Calculated properties

UVO5 (Pma2) / r2SCAN+rVV10 / largest atom-resolved magnetic moment 0.86 μB / μ_0M 0.00 T / min(E_non-FM) − E_FM -11 meV per magnetic atom